{"formula": "Zr4GeC2", "sg": "Cmcm, #63", "xc": "r²SCAN", "worst-axis ρ0λ [×10⁻¹⁶ Ω m²]": 25.9}
{"formula": "Ca4Pd2AgAu", "sg": "R-3m", "xc": "r²SCAN", "worst-axis ρ0λ [×10⁻¹⁶ Ω m²]": 13.7}
{"formula": "Ni6SnAs (nickel tin arsenide)", "sg": "P4/mmm, #123", "xc": "r²SCAN", "worst-axis ρ0λ [×10⁻¹⁶ Ω m²]": 22.8}
{"formula": "intermetallic VCo2Rh", "sg": "P4/mmm, #123", "xc": "r²SCAN", "worst-axis ρ0λ [×10⁻¹⁶ Ω m²]": 13.4, "transport spin polarisation [%]": -61}
{"formula": "intermetallic V12MnGa3", "sg": "Pmmm, #47", "xc": "r²SCAN", "worst-axis ρ0λ [×10⁻¹⁶ Ω m²]": 19.4, "transport spin polarisation [%]": -29}
{"formula": "intermetallic Sc3Zn4Al2", "sg": "C2/m, #12", "xc": "r²SCAN", "worst-axis ρ0λ [×10⁻¹⁶ Ω m²]": 18.3, "transport spin polarisation [%]": -4}
{"formula": "intermetallic Ba12Pt5Ag", "sg": "C2/m, #12", "xc": "r²SCAN+rVV10", "worst-axis ρ0λ [×10⁻¹⁶ Ω m²]": 50.7}
{"formula": "InZr3Te6 (indium zirconium telluride)", "sg": "P2_1/m, #11", "xc": "r²SCAN+rVV10", "worst-axis ρ0λ [×10⁻¹⁶ Ω m²]": 398}
{"formula": "NbW2B4 (niobium tungsten boride)", "sg": "Immm, #71", "xc": "r²SCAN", "worst-axis ρ0λ [×10⁻¹⁶ Ω m²]": 10.5}
{"formula": "Tb", "sg": "P63/mmc", "xc": "r²SCAN", "worst-axis ρ0λ [×10⁻¹⁶ Ω m²]": 51.8}
{"formula": "intermetallic YZnSn2", "sg": "P4/mmm, #123", "xc": "r²SCAN", "worst-axis ρ0λ [×10⁻¹⁶ Ω m²]": 12.7}
{"formula": "Zr2RuB6 (zirconium ruthenium boride)", "sg": "Pbam, #55", "xc": "r²SCAN", "worst-axis ρ0λ [×10⁻¹⁶ Ω m²]": 23.0}
{"formula": "Mg3Ir2CuIn3", "sg": "P-62m", "xc": "r²SCAN", "worst-axis ρ0λ [×10⁻¹⁶ Ω m²]": 14.5}
{"formula": "Mg3IrIn", "sg": "P21/m", "xc": "r²SCAN", "worst-axis ρ0λ [×10⁻¹⁶ Ω m²]": 23.1}
{"formula": "CaPtZn2Si", "sg": "Imm2", "xc": "r²SCAN", "worst-axis ρ0λ [×10⁻¹⁶ Ω m²]": 13.3}
{"formula": "EuPaIr2", "sg": "Pmmn", "xc": "r²SCAN", "worst-axis ρ0λ [×10⁻¹⁶ Ω m²]": 46.7}
{"formula": "intermetallic Sr6Ag3Au", "sg": "P2_1/m, #11", "xc": "r²SCAN", "worst-axis ρ0λ [×10⁻¹⁶ Ω m²]": 43.1}
{"formula": "intermetallic Zr2ZnGa2", "sg": "Fdd2, #43", "xc": "r²SCAN", "worst-axis ρ0λ [×10⁻¹⁶ Ω m²]": 21.2}
{"formula": "intermetallic La3RuPt2", "sg": "P4/mmm, #123", "xc": "r²SCAN", "worst-axis ρ0λ [×10⁻¹⁶ Ω m²]": 20.7}
{"formula": "intermetallic Ni7Pd", "sg": "P-6m2, #187", "xc": "r²SCAN", "worst-axis ρ0λ [×10⁻¹⁶ Ω m²]": 7.22, "transport spin polarisation [%]": 29}
{"formula": "intermetallic CuZn6Ga2", "sg": "Immm, #71", "xc": "r²SCAN", "worst-axis ρ0λ [×10⁻¹⁶ Ω m²]": 10.3}
{"formula": "Eu2GaO3F", "sg": "P4/nmm, #129", "xc": "r²SCAN", "worst-axis ρ0λ [×10⁻¹⁶ Ω m²]": 661, "transport spin polarisation [%]": 50}
{"formula": "Ni2AsSe3", "sg": "P-3m1, #164", "xc": "r²SCAN+rVV10", "worst-axis ρ0λ [×10⁻¹⁶ Ω m²]": 21.1}
{"formula": "Ca3IrN3 (calcium iridium nitride)", "sg": "P6_3/m, #176", "xc": "r²SCAN", "worst-axis ρ0λ [×10⁻¹⁶ Ω m²]": 72.2}